According to rev-vdW-DF2, pseudomorphic Mo on Ir(110) (remark: the same calculation in r2SCAN+rVV10 missed its lab check on wetting) has a film growth energy per atom for ML 1 with unstrained bulk metal as the reference (negative sign = wetting) of -0.38 eV, a ΔE_f (ML 2) per atom vs. unstrained bulk metal of 0.36 eV, a ΔE_f (ML 3) per atom vs. unstrained bulk metal of 0.19 eV, a difference in surface energy between the 1 ML-covered and clean substrate, film atoms referenced to the bulk metal of -0.57 J m⁻², an adsorption energy per atom of the first monolayer, free-atom reference (positive = exothermic) of 7.14 eV and an energy per film atom to move the first monolayer from on top of the substrate to just below its top layer of -0.47 eV.
According to rev-vdW-DF2, a coherent epitaxial Zn film on Rh(110) (remark: the same calculation in r2SCAN+rVV10 missed its lab check on wetting) has a film growth energy per atom for ML 1 with unstrained bulk metal as the reference (negative sign = wetting) of -1.37 eV, a ΔE_f (ML 2) per atom vs. unstrained bulk metal of -0.04 eV, a ΔE_f (ML 3) per atom vs. unstrained bulk metal of -0.10 eV, a difference in surface energy between the 1 ML-covered and clean substrate, film atoms referenced to the bulk metal of -2.14 J m⁻², an adsorption energy per atom of the first monolayer, free-atom reference (positive = exothermic) of 2.48 eV and an energy per film atom to move the first monolayer from on top of the substrate to just below its top layer of 0.71 eV.
At the DFT-PBEsol level, a coherent epitaxial Re film on Pd(111) (remark: the same calculation in r2SCAN+rVV10 missed its lab check on wetting) shows a film growth energy per atom for ML 1 with unstrained bulk metal as the reference (negative sign = wetting) of 0.72 eV, a ΔE_f (ML 2) per atom vs. unstrained bulk metal of -0.33 eV, a ΔE_f (ML 3) per atom vs. unstrained bulk metal of 0.07 eV, a difference in surface energy between the 1 ML-covered and clean substrate, film atoms referenced to the bulk metal of 1.78 J m⁻², an adsorption energy per atom of the first monolayer, free-atom reference (positive = exothermic) of 8.07 eV and an energy per film atom to move the first monolayer from on top of the substrate to just below its top layer of -0.80 eV.
At the rev-vdW-DF2 level, a coherent epitaxial Os film on Nb(100) (remark: the same calculation in r2SCAN+rVV10 missed its lab check on wetting) shows a film growth energy per atom for ML 1 with unstrained bulk metal as the reference (negative sign = wetting) of -0.07 eV, a ΔE_f (ML 2) per atom vs. unstrained bulk metal of 1.02 eV, a ΔE_f (ML 3) per atom vs. unstrained bulk metal of 0.94 eV, a difference in surface energy between the 1 ML-covered and clean substrate, film atoms referenced to the bulk metal of -0.11 J m⁻², an adsorption energy per atom of the first monolayer, free-atom reference (positive = exothermic) of 8.79 eV and an energy per film atom to move the first monolayer from on top of the substrate to just below its top layer of -0.14 eV.
At the rev-vdW-DF2 level, a coherent epitaxial Os film on W(100) (remark: the same calculation in r2SCAN+rVV10 missed its lab check on wetting) shows a film growth energy per atom for ML 1 with unstrained bulk metal as the reference (negative sign = wetting) of -0.44 eV, a ΔE_f (ML 2) per atom vs. unstrained bulk metal of 1.19 eV, a ΔE_f (ML 3) per atom vs. unstrained bulk metal of 0.76 eV, a difference in surface energy between the 1 ML-covered and clean substrate, film atoms referenced to the bulk metal of -0.70 J m⁻², an adsorption energy per atom of the first monolayer, free-atom reference (positive = exothermic) of 9.15 eV and an energy per film atom to move the first monolayer from on top of the substrate to just below its top layer of 0.87 eV.
At the r2SCAN+rVV10 level, pseudomorphic V on Pt(110) (remark: this method missed its lab check on wetting; the slab's magnetism may be an artefact) shows a film growth energy per atom for ML 1 with unstrained bulk metal as the reference (negative sign = wetting) of -1.18 eV, a ΔE_f (ML 2) per atom vs. unstrained bulk metal of 0.44 eV, a ΔE_f (ML 3) per atom vs. unstrained bulk metal of -0.23 eV, a difference in surface energy between the 1 ML-covered and clean substrate, film atoms referenced to the bulk metal of -1.74 J m⁻², an adsorption energy per atom of the first monolayer, free-atom reference (positive = exothermic) of 6.09 eV and an energy per film atom to move the first monolayer from on top of the substrate to just below its top layer of -0.42 eV.
At the r2SCAN+rVV10 level, pseudomorphic Ti on Ir(110) (remark: this method missed its lab check on wetting) shows a film growth energy per atom for ML 1 with unstrained bulk metal as the reference (negative sign = wetting) of -2.08 eV, a ΔE_f (ML 2) per atom vs. unstrained bulk metal of 0.38 eV, a ΔE_f (ML 3) per atom vs. unstrained bulk metal of -0.04 eV, a difference in surface energy between the 1 ML-covered and clean substrate, film atoms referenced to the bulk metal of -3.20 J m⁻², an adsorption energy per atom of the first monolayer, free-atom reference (positive = exothermic) of 6.95 eV and an energy per film atom to move the first monolayer from on top of the substrate to just below its top layer of -0.23 eV.
At the RPBE level, a coherent epitaxial W film on Rh(100) (remark: the same calculation in r2SCAN+rVV10 missed its lab check on wetting) shows a film growth energy per atom for ML 1 with unstrained bulk metal as the reference (negative sign = wetting) of 0.60 eV, a ΔE_f (ML 2) per atom vs. unstrained bulk metal of 0.05 eV, a ΔE_f (ML 3) per atom vs. unstrained bulk metal of 0.47 eV, a difference in surface energy between the 1 ML-covered and clean substrate, film atoms referenced to the bulk metal of 1.30 J m⁻², an adsorption energy per atom of the first monolayer, free-atom reference (positive = exothermic) of 7.05 eV and an energy per film atom to move the first monolayer from on top of the substrate to just below its top layer of -1.27 eV.
According to rev-vdW-DF2, a coherent epitaxial Co film on Re(0001) (remark: the same calculation in r2SCAN+rVV10 missed its lab check on wetting) has a film growth energy per atom for ML 1 with unstrained bulk metal as the reference (negative sign = wetting) of 0.07 eV, a ΔE_f (ML 2) per atom vs. unstrained bulk metal of 0.27 eV, a ΔE_f (ML 3) per atom vs. unstrained bulk metal of 0.31 eV, a difference in surface energy between the 1 ML-covered and clean substrate, film atoms referenced to the bulk metal of 0.17 J m⁻², an adsorption energy per atom of the first monolayer, free-atom reference (positive = exothermic) of 5.10 eV and an energy per film atom to move the first monolayer from on top of the substrate to just below its top layer of 0.48 eV.
According to rev-vdW-DF2, pseudomorphic Ti on bare TiN(111), ending in Ti (remark: the same calculation in r2SCAN+rVV10 missed its lab check on wetting; the slab's magnetism may be an artefact) has a film growth energy per atom for ML 1 with unstrained bulk metal as the reference (negative sign = wetting) of -0.07 eV, a ΔE_f (ML 2) per atom vs. unstrained bulk metal of -0.04 eV, a ΔE_f (ML 3) per atom vs. unstrained bulk metal of 0.06 eV, a difference in surface energy between the 1 ML-covered and clean substrate, film atoms referenced to the bulk metal of -0.14 J m⁻² and an adsorption energy per atom of the first monolayer, free-atom reference (positive = exothermic) of 5.45 eV.
According to rev-vdW-DF2, pseudomorphic Rh on monolayer h-BN (remark: the same calculation in r2SCAN+rVV10 missed its lab check on wetting) has a film growth energy per atom for ML 1 with unstrained bulk metal as the reference (negative sign = wetting) of 1.78 eV, a ΔE_f (ML 2) per atom vs. unstrained bulk metal of 0.12 eV, a ΔE_f (ML 3) per atom vs. unstrained bulk metal of 0.43 eV, a difference in surface energy between the 1 ML-covered and clean substrate, film atoms referenced to the bulk metal of 5.23 J m⁻² and an adsorption energy per atom of the first monolayer, free-atom reference (positive = exothermic) of 4.33 eV.
At the rev-vdW-DF2 level, pseudomorphic Ru on Rh(110) (remark: the same calculation in r2SCAN+rVV10 missed its lab check on wetting) shows a film growth energy per atom for ML 1 with unstrained bulk metal as the reference (negative sign = wetting) of 0.43 eV, a ΔE_f (ML 2) per atom vs. unstrained bulk metal of 0.03 eV, a ΔE_f (ML 3) per atom vs. unstrained bulk metal of 0.09 eV, a difference in surface energy between the 1 ML-covered and clean substrate, film atoms referenced to the bulk metal of 0.67 J m⁻², an adsorption energy per atom of the first monolayer, free-atom reference (positive = exothermic) of 6.73 eV and an energy per film atom to move the first monolayer from on top of the substrate to just below its top layer of -0.35 eV.